Calculated properties

DFT-r2SCAN run on Cs2TeO2F4 [#139] finished: me* = 0.92 m₀